Calculated properties

According to r²SCAN, Ti<sub>4</sub>V<sub>3</sub>SbO<sub>18</sub> (P1) has a magnetic moment of 0.00 μB per atom. According to r²SCAN, Ba<sub>3</sub>Sc<sub>2</sub>IrO<sub>9</sub> (Immm) has a magnetic moment of 0.00 μB per atom. At the r²SCAN level, Li<sub>2</sub>In<sub>3</sub>Ge<sub>3</sub> (Imm2) shows a magnetic moment of 0.00 μB per atom. At the r²SCAN+rVV10 level, Be<sub>7</sub>SnTe<sub>8</sub> (P3m1) shows a magnetic moment of 0.00 μB per atom. At the r²SCAN+U level, Lu<sub>2</sub>MoO<sub>6</sub> (P321) shows a magnetic moment of 0.00 μB per atom. According to r²SCAN, Rb4Zn6Ga4SiBi12 (I-43m) has a magnetic moment of 0.00 μB per atom. According to r²SCAN+rVV10, Mg3GeSe4 (P4/nmm) has a magnetic moment of 0.00 μB per atom. At the r²SCAN+U level, CuZnVO<sub>4</sub> (Imma) (remark: the magnetic order is undecided) shows a magnetic moment of 0.00 μB per atom. According to r²SCAN, Rb2Zn2As2Br (I4/mmm) has a magnetic moment of 0.00 μB per atom. According to r²SCAN, KMgAs (P4/nmm) has a magnetic moment of 0.00 μB per atom. At the HSE06 level, Cu<sub>4</sub>SnP<sub>10</sub> (R3m) shows a magnetic moment of 0.00 μB per atom. At the r²SCAN level, Ag3Cu3P2S8 (P1) shows a magnetic moment of 0.00 μB per atom.